r2SCAN+rVV10 on rescaled r2SCAN geometries gives an interstitial oxygen atom (O_i) in nickel disilicide (NiSi2) (space group Fm-3m) (1 bar O2 atmosphere, in the absence of compound formation) (remark: not checked against measurements; beyond the dilute limit, so only a formal value) a log₁₀ solubility of O (O/host atomic ratio) at 100 °C of 10.0, a log₁₀ solubility of O (O/host atomic ratio) at 400 °C of 3.7 and a log₁₀ solubility of O (O/host atomic ratio) at 800 °C of 0.9.